DFT results

HfNbO4 (space group P-4m2, #115), under biaxial strain of -1% in the (001) plane; PET-MAD-S 1.6 (machine-learned potential); energy relative to the unstrained cell 3.953 meV/atom; mean in-plane stress, positive in tension -5.966 GPa